Simulation summary

r²SCAN run on ZrNbSn [I4/mmm], under biaxial strain of +3% in the (110) plane finished: cell parameter a = 4.084 Å, cell length c = 16.04 Å, crystal density = 7.525 g/cc, average nearest-neighbor distance ⟨dNN⟩ = 2.877 Å, shortest Sn–X distance (X in the first shell) = 2.901 Å, distance from tin to the furthest atom in its first coordination sphere = 3.046 Å
v2-sregTM run on BeHgGeSe4 [I-4] finished: hole conductivity effective mass (directional harmonic mean) = 0.288 m0
WC+SOC run on Ag3Ga [Pm-3m], (111) in-plane biaxial strain of +1.6%, no out-of-plane cell relaxation finished: density of states within about 0.2 eV of the Fermi energy = 0.331 states/eV per atom, Fermi velocity averaged over the Fermi surface = 10.90 10⁵ m/s
WC run on Y3PbC [Pm-3m] finished: density of states within about 0.2 eV of the Fermi energy = 0.448 states/eV per atom
evGW0@r2SCAN run on wurtzite beryllium selenide, shear strain of +3% between the [1-100] and [11-20] directions finished: calculated lowest direct band-gap energy E_dir = 5.391 eV [lab value: unstrained BeSe (zincblende, F-43m): smallest direct gap 5.5 eV (direct gap at zone centre)]
r2SCAN+D3(BJ)-ATM run on LuGaNb2O8 [Cm] (remark: doubtful: it includes the strain energy of another functional's geometry) finished: formation enthalpy = -2.92 eV atom⁻¹
PET-MAD-S 1.6 (machine-learned potential) run on PdAg [C2/m] finished: mean atomic volume = 16.1 Å³/atom
HSE06 run on Ti4CuAgAl6 [C2/m] finished: formation enthalpy = -0.38 eV atom⁻¹
r²SCAN run on Ta2W3Ni [R-3m] finished: c-axis resistivity–mean free path product = 11.14 10⁻¹⁶ Ω m²
r2SCAN+D3(BJ) run on Sr3Sc2Li2O5Se2 [I4/mmm] (remark: without LO-TO splitting) finished: top zone-centre optical mode = 768 cm-1
LDA run on Ga2TaSbO8 [Cmmm] (remark: doubtful: it includes the strain energy of another functional's geometry) finished: formation enthalpy = -2.33 eV atom⁻¹
PET-MAD-S 1.6 (machine-learned potential) run on stannite CuZn2InS4 [I-42m], uniaxial strain ε = +1.6% along [110] finished: mean atomic volume = 20.5 Å³/atom